First-principles data

- ScCo2SiC (space group Cmcm): r2SCAN ρλ along the worst axis 26.6 ×10⁻¹⁶ Ω m²
- Y2Pd6As3 (space group P-62m, hexagonal): r2SCAN ρλ along the worst axis 27.8 ×10⁻¹⁶ Ω m²
- Zr5Ga (space group P-62m): r2SCAN ρλ along the worst axis 23.6 ×10⁻¹⁶ Ω m²
- YFe4P2 (space group P42/mnm, tetragonal): r2SCAN ρλ along the worst axis 28.2 ×10⁻¹⁶ Ω m², spin polarisation of the current 7 %